When NaF5 in I41/amd (at 10 GPa) is calculated with PBEsol, the mean atomic volume is 10.8 Å³ per atom.

When CeAsSb in P4/nmm, tetragonal is calculated with SevenNet-0 (machine-learned potential), the mean atomic volume is 25.8 Å³ per atom.

We ran r2SCAN on TiFeCoIn in F-43m, cubic and found that its mean atomic volume is 13.6 Å³ per atom.

We ran PET-MAD-S 1.6 (machine-learned potential) on Ta3MoN2 in P3m1, trigonal (+1.5% (0001) biaxial strain) and found that its mean atomic volume is 13.3 Å³ per atom.

We ran r2SCAN on Ta4Mo3Ir in Pmmm, orthorhombic (+1.6% (001) biaxial strain) and found that its mean atomic volume is 16.7 Å³ per atom.

When Y4BiS3 in I4/mmm, tetragonal is calculated with HSE06, the mean atomic volume is 23.7 Å³ per atom.

When Zn5Ir6Al in Immm, orthorhombic is calculated with r2SCAN, the mean atomic volume is 13.5 Å³ per atom.

When Cu2CdSiO4 in Ama2 is calculated with r2SCAN, the mean atomic volume is 12.0 Å³ per atom.